{"formula": "one adsorbed Mo atom on the bare (110) surface of GaAs", "xc": "HSE06+D3(BJ)//r2SCAN+rVV10", "remark": "the same calculation in r2SCAN+rVV10 missed its lab check on metal adatoms; it lies within the top layers, so is no ordinary adatom; D3's coefficients switch near this geometry; functionals disagree on its spin", "atomic adsorption energy with respect to the isolated atom (negative means binding) [eV]": -2.922}
{"formula": "shorted metal-ferroelectric-metal structure of Pca2_1 Hf0.5Zr0.5O2(111) with Ru(0001) as top and bottom electrodes", "case": "6 cation planes thick, ordered alloy, hcp Ru strained to fit the film, abrupt single-domain model, polarization counted from cubic fluorite, with Ta in place of all the outermost cations and 1/2 O added for each outermost cation at its top interface, polarized toward the top interface", "xc": "r2SCAN+rVV10", "remark": "the same calculation in HSE06 missed its lab check; the film became distorted at an interface", "n-type Schottky barrier with polarisation pointing away from the interface [eV]": 1.71, "electron Schottky barrier height with polarization pointing toward the interface [eV]": 1.27, "hole Schottky barrier height with polarization pointing away from the interface [eV]": 2.86, "hole barrier height for polarization directed toward the interface [eV]": 3.30}
{"formula": "wurtzite Al0.67Sc0.33N co-doped with Zn (2.08% of cation sites) and Ti (2.08% of cation sites)", "case": "no applied stress, one SQS realization with cell contents Al30Sc16TiZnN48, uniformly poled (one domain)", "xc": "DFT-PBEsol", "remark": "not checked against measurements", "stiffness tensor element c11 [GPa]": 291, "stiffness tensor element c12 [GPa]": 150, "stiffness tensor element c13 [GPa]": 132, "stiffness tensor element c33 [GPa]": 176, "stiffness tensor element c44 [GPa]": 95}
{"formula": "wurtzite ZnO", "sg": "P63mc", "case": "N on O's site next to a vacancy of O, in its lowest form at each charge", "xc": "DFT-HSE06", "remark": "not checked against measurements", "lowest eigenvalue of the elastic dipole tensor in charge state +1, with the Fermi level at the VBM (positive for lattice expansion) [eV]": 9.5, "intermediate principal double-force moment of the defect (elastic dipole, positive = expansive), charge +1, Fermi level at the top of the valence band [eV]": 12.0, "P_max(q = +1, E_F = E_VBM), largest eigenvalue of the elastic dipole tensor (positive = expansion) [eV]": 13.0}
{"formula": "OH-terminated m-HfO2(-111) (terminal OH: 2.3 nm⁻², bridging OH: 2.3 nm⁻²)", "case": "O atom (in CH3O; bonded to C, and to Hf of the surface; accepting 2 H bonds from O) of reacted SiMe3(OMe) (split into C3H9Si (on O) and CH3O (on Hf)), surface coverage 0.76 nm⁻²", "xc": "r2SCAN+rVV10", "remark": "other products may be lower", "O–C bond length [Å]": 1.41, "distance from adsorbate O to the bonded surface Hf atom [Å]": 2.06, "shortest d(H···A) of the accepted O–H···A hydrogen bonds [Å]": 1.82, "z − z(top heavy atom of the adsorbate-free surface) [Å]": 0.1}
{"formula": "AsIn", "sg": "F-43m", "case": "Sb substituting for In at the (111) coherent twin boundary, rotational twin, defect charge q = 0", "xc": "DFT-r2SCAN", "remark": "not checked against measurements", "ΔE_seg (site adjacent to the fault plane, nearest position, negative = segregation favored) [eV]": -0.029, "ΔE_seg (most favorable site near the fault, negative = segregation favored) [eV]": -0.063, "change in fault energy per 1% of sites, estimated for a dilute random solid solution [mJ/m²]": -0.8}
{"formula": "bismuth-doped InAs (F-43m) with a dopant concentration of 2.8×10²⁰ atoms/cm³ (1.56% of the arsenic replaced)", "case": "neutral dopant superlattice, r2SCAN+rVV10 cell parameters of the undoped host", "xc": "DFT-r2SCAN", "remark": "not checked against measurements", "mean lattice strain Δa/a on cell relaxation [%]": 0.159, "dopant lattice expansion coefficient β = (Δa/a)/N [Å³]": 5.71, "calculated strain-only band gap change ΔE_g on doping [eV]": -0.026}
{"formula": "V_O near the a-SiO2/a-InGaZnO4 interface, model 2", "case": "a-InGaZnO4 side of interface 1, d = 3.2 Å", "xc": "DFT-HSE06", "remark": "one site in one model; the glass itself may hold the carrier; a nearby site is lower; a lower state of another sort isn't counted; a lower structure may be missing; this method missed its lab check", "ε(+2/0) − E_VBM, a-InGaZnO4 [eV]": 2.23}